crystal	space group	system	functional	remark	result
non-crystalline In-Zn oxide of metal composition In:Zn = 1:3	-	Zn atom (with a share of the trapped electrons; neighbours O at 1.93, 1.95 and 2.08 Å; nearest metal Zn at 2.44 Å; 1.69 Å from the defect) at an O vacancy holding one H (charge -1; as H on metal; the missing O was bonded to 4 Zn; nearest metals Zn at 1.3 Å, Zn at 1.7 Å, Zn at 1.7 Å, Zn at 2.8 Å and In at 3.3 Å)	r2SCAN ΔSCF	not checked against measurements; a learned potential made the glass; it may ionize in a larger cell; metals trap two of the electrons, and in HSE06 such forms are almost never as stable as charge +1; includes a lasting rearrangement of the glass; without the cell's charged background, about 0.2 eV higher per unit of positive charge	ΔE_B(Zn 2p) with respect to the pristine-film Zn average -0.24 eV
In-Ga-Zn oxide (amorphous, 5:1:3 metal atomic ratio)	-	Zn atom (neighbours O at 1.90, 1.95, 1.95 and 2.06 Å; nearest metal In at 2.99 Å), defect-free, quenched sample 3	r2SCAN ΔSCF	not checked against measurements; a learned potential made the glass	ΔE_B(Zn 2p) with respect to the pristine-film Zn average -0.13 eV
InGaZnO4 in a low-density amorphous state at 5.24 g/cm³	-	Zn atom (neighbours O at 1.97, 1.98, 2.09 and 2.12 Å; nearest metal Zn at 3.03 Å), defect-free, quenched sample 6	r2SCAN ΔSCF	not checked against measurements; a learned potential made the glass	ΔE_B(Zn 2p) with respect to the pristine-film Zn average 0.22 eV
In-Ga-Zn oxide (amorphous, 2:1:1 metal atomic ratio)	-	Zn atom (neighbours O at 1.87, 1.91, 1.99 and 2.15 Å; nearest metal Ga at 3.10 Å; 1.85 Å from the defect) at an O vacancy (charge +2; the missing O was bonded to 1 In, 1 Ga and 2 Zn; nearest metals Zn at 1.9 Å, Ga at 2.0 Å, In at 2.0 Å, Zn at 2.7 Å and Zn at 3.7 Å)	r2SCAN ΔSCF	not checked against measurements; a learned potential made the glass; includes a lasting rearrangement of the glass; without the cell's charged background, about 0.2 eV higher per unit of positive charge	ΔE_B(Zn 2p) with respect to the pristine-film Zn average 0.24 eV
In-Ga-Zn oxide (amorphous, 1:3:2 metal atomic ratio)	-	Zn atom (neighbours O at 1.87, 1.97, 1.99 and 2.00 Å; nearest metal Zn at 3.08 Å; 2.41 Å from the defect) at interstitial H (charge +1; as a hydroxyl; nearest metals Zn at 2.4 Å, In at 2.4 Å, Zn at 2.5 Å, Zn at 2.7 Å and Zn at 2.7 Å)	r2SCAN ΔSCF	not checked against measurements; a learned potential made the glass; without the cell's charged background, about 0.2 eV higher per unit of positive charge	ΔE_B(Zn 2p) with respect to the pristine-film Zn average -0.06 eV
non-crystalline Ga-Zn oxide of metal composition Ga:Zn = 1:5	-	Zn atom (neighbours O at 1.95, 1.96, 2.06, 2.12 and 2.31 Å; nearest metal Zn at 2.87 Å), defect-free, quenched sample 2	HSE06 ΔSCF on r2SCAN geometries	not checked against measurements; a learned potential made the glass	ΔE_B(Zn 2p) with respect to the pristine-film Zn average -0.10 eV
non-crystalline Ga-Zn oxide of metal composition Ga:Zn = 1:2	-	metal atom (of those within 4 Å) whose 1s level changes most at an O vacancy (charge +2)	HSE06 ΔSCF on r2SCAN geometries	not checked against measurements; a learned potential made the glass; without the cell's charged background, about 0.2 eV higher per unit of positive charge; some sites include a lasting rearrangement of the glass	avg. ΔBE(Zn 2p) (6 Zn sites, vs. mean Zn BE of the defect-free film) 0.63 eV; lowest Zn 2p binding energy shift among 6 Zn sites with respect to the Zn average in the defect-free film 0.19 eV; ΔBE(Zn 2p) relative to the Zn mean in the defect-free film (max of 6 Zn sites) 1.13 eV
amorphous In-Ga-Zn oxide (In:Ga:Zn = 3:1:2)	-	Zn atom (neighbours O at 1.95, 1.99, 2.00, 2.07 and 2.46 Å; nearest metal Ga at 2.94 Å; 2.47 Å from the defect) at interstitial H (charge +1; as a hydroxyl; nearest metals Zn at 2.5 Å, Ga at 2.5 Å, In at 2.6 Å, In at 2.8 Å and In at 2.9 Å)	r2SCAN ΔSCF	not checked against measurements; a learned potential made the glass; without the cell's charged background, about 0.2 eV higher per unit of positive charge	ΔE_B(Zn 2p) with respect to the pristine-film Zn average 0.36 eV
In-Ga-Zn oxide (amorphous, 2:2:1 metal atomic ratio)	-	Zn atom (neighbours O at 1.93, 1.96, 1.99 and 2.08 Å; nearest metal Ga at 2.87 Å; 2.43 Å from the defect) at interstitial H (charge +1; as a hydroxyl; nearest metals Zn at 2.4 Å, In at 2.6 Å, In at 2.7 Å, Zn at 2.8 Å and Ga at 2.9 Å)	HSE06 ΔSCF on r2SCAN geometries	not checked against measurements; a learned potential made the glass; without the cell's charged background, about 0.2 eV higher per unit of positive charge	ΔE_B(Zn 2p) with respect to the pristine-film Zn average 0.22 eV
wurtzite ZnO	P63mc	N on O's site next to interstitial Li, charge 0, atom: Zn with 3 O at 1.94 to 2.04 Å, 1 N at 1.96 Å and 1 Li at 2.40 Å, 2.0 Å from the defect	HSE06 ΔSCF on r2SCAN geometries	such values missed their lab check, which had only other elements	Zn 2p XPS chemical shift relative to the defect-free host -0.27 eV
amorphous In-Ga-Zn oxide (In:Ga:Zn = 1:1:4)	-	Zn atom (neighbours O at 1.84, 1.88 and 1.90 Å; nearest metal Zn at 2.79 Å; 2.88 Å from the defect) at interstitial H (charge +1; as a hydroxyl; nearest metals Zn at 2.3 Å, Ga at 2.5 Å, Zn at 2.5 Å, In at 2.6 Å and Zn at 2.9 Å)	LAK ΔSCF on r2SCAN geometries	not checked against measurements; a learned potential made the glass; includes a lasting rearrangement of the glass; without the cell's charged background, about 0.2 eV higher per unit of positive charge	ΔE_B(Zn 2p) with respect to the pristine-film Zn average 0.83 eV
amorphous In-Zn oxide (In:Zn = 1:5)	-	Zn atom (neighbours O at 1.93, 1.94, 2.04 and 2.10 Å; nearest metal Zn at 2.79 Å), defect-free, quenched sample 2	LAK ΔSCF on r2SCAN geometries	not checked against measurements; a learned potential made the glass	ΔE_B(Zn 2p) with respect to the pristine-film Zn average 0.02 eV